rev-vdW-DF2 gives Ti[N(CH3)2]4 adsorbed on the clean (111) surface of Pd (coverage 0.95 × 10¹⁴ cm⁻², molecular state) a shortest Ti(adsorbate)-Pd(surface) bond length of 2.78 Å.